Computed values

Formula	Symmetry	Case	Functional	Remark	Result	experiment
Ga<sub>5</sub>NiSc<sub>6</sub>	Cmmm, orthorhombic	(010) slab, 6.9 Å slab	r2SCAN+rVV10	doubtful: it includes the strain energy of another functional's geometry	surface formation energy 1.4 J/m2	-
AuPtSn<sub>2</sub>Sr	-	slab cut parallel to the (100) plane, film thickness ~9 Å, plane indexed on the ordered lattice, In replacing the outermost Sn atoms	HSE06	doubtful	average DOS within approximately ±0.2 eV of the Fermi level 0.398 states/eV per atom	-
MoPt3	P4/mmm	Mn substituting for Mo, 1 in 9	vdW-DF-C09	doubtful: the result may owe much to the strain of another method's geometry	total spin magnetic moment of the cell 3.432 μ_B; maximum local spin moment 3.428 μ_B	-
GeLiLuNi	F-43m, cubic	neutral vacant lutetium site (Va<sub>Lu</sub>), 32-atom cell, chemical potentials of the pure elements	r²SCAN	doubtful	formation enthalpy 0.4 eV	-
FMnO<sub>3</sub>Sr<sub>2</sub>	P4/nmm, tetragonal	(100) slab, 9.5 Å slab	GGA-PBEsol	not the ground state	magnetic moment 0.6 μB/atom	-
Al<sub>3</sub>CuLa<sub>2</sub>	P6<sub>3</sub>/mmc, hexagonal	neutral aluminum self-interstitial (Al<sub>i</sub>), 36-atom cell, chemical potentials of the pure elements	HSE06	doubtful: it includes the strain energy of another functional's geometry	formation enthalpy 1.6 eV	-
Co<sub>3</sub>Pd	I4/mmm, tetragonal	(100) slab, 7.2 Å slab	GGA-PBEsol	-	theoretical band gap 0.0 eV	-
FeZn2	Cmcm	(001) surface, 12.6 Å film	GGA-PBEsol	-	electron work function 4.8 eV	-
Al<sub>2</sub>Ga<sub>2</sub>NP<sub>3</sub>	P3m1, trigonal	(11-20) slab, 3.7 Å slab	r²SCAN	doubtful: it includes the strain energy of another functional's geometry	surface formation energy 0.5 J/m2	-
WFePt2	P4/mmm	(110) surface, 7.7 Å film	HSEsol	doubtful: it includes the strain energy of another functional's geometry	surface formation energy 2.9 J/m2	-
Ge<sub>4</sub>SeSn<sub>2</sub>Te<sub>5</sub>	Cm, monoclinic	-	HISS	doubtful: the cells may differ in a second way, such as a distortion that only some of them made, so their differences needn't come from the stated change	theoretical band gap 0.6 eV	-
Ge4S2SeTe	R3m	(11-20) surface, 9.8 Å film	HSE06	-	surface formation energy 0.2 J/m2	-
LuO<sub>3</sub>Y	R3c, rhombohedral	(11-20) slab, 11.4 Å slab	WC	-	E<sub>vac</sub> − E<sub>VBM</sub> 5.4 eV	-
CaIn<sub>2</sub>Ni<sub>2</sub>	I4/mmm, tetragonal	(100) slab, 8.6 Å slab	HSE06	-	electron work function 3.9 eV	-
KLaS<sub>2</sub>	R-3m, rhombohedral	(11-20) slab, 12.7 Å slab	optB88-vdW	doubtful: it includes the strain energy of another functional's geometry	surface formation energy 0.8 J/m2	-
AgCl	P4<sub>2</sub>/mnm, tetragonal	(110) slab, 22.5 Å slab	HISS	doubtful: the cells may differ in a second way, such as a distortion that only some of them made, so their differences needn't come from the stated change	theoretical lowest direct bandgap 3.144 eV	bulk AgCl (phase not stated): smallest direct gap = 5.46 eV (4.2 K, exciton peak plus binding energy, optical absorption)
Pb3S2Se	Immm	(100) surface, 8.4 Å film	LAK	-	E<sub>vac</sub> − E<sub>VBM</sub> 4.7 eV	-
O<sub>3</sub>SeSr	P2<sub>1</sub>/m, monoclinic	(100) slab, 4.2 Å slab	GGA-PBEsol	-	surface formation energy 0.6 J/m2	-
Pd<sub>12</sub>PtSn<sub>3</sub>	P4/mmm, tetragonal	neutral vacant palladium site (Va<sub>Pd</sub>) (site 1 of 5), 32-atom cell, chemical potentials of the pure elements	HSE06	doubtful: it includes the strain energy of another functional's geometry	formation enthalpy 1.5 eV	-
CoFeTiV	F-43m, cubic	(110) slab, 8.2 Å slab	BEEF-vdW	-	magnetic moment 0.1 μB/atom	-
Bi<sub>4</sub>La<sub>3</sub>SbY<sub>2</sub>	Imm2, orthorhombic	-	r²SCAN	-	average DOS within approximately ±0.4 eV of the Fermi level 0.128 states/eV per atom; E<sub>mix</sub> (ref. La<sub>5</sub>Bi<sub>4</sub>Sb and Y<sub>5</sub>Bi<sub>4</sub>Sb, both Immm) 20.36 meV/atom	-
CGa<sub>6</sub>Hf<sub>10</sub>	P-31m, trigonal	(10-11) slab, 8.7 Å slab	HSE06	-	average DOS within approximately ±0.2 eV of the Fermi level 0.607 states/eV per atom	-
Au<sub>3</sub>InSb<sub>2</sub>	I4/mmm, tetragonal	-	GGA-PBEsol	-	volume per atom 23 A^3/atom	-
CuNiTe	P4/nmm, tetragonal	-	GGA-PBEsol	-	theoretical band gap 0.0 eV	-